First-principles data

trigonal CoO6PdSr (P-31m) (-2% uniaxial strain parallel to [0001]) was studied in r²SCAN, where its mean ε_trans equals 0.482 %.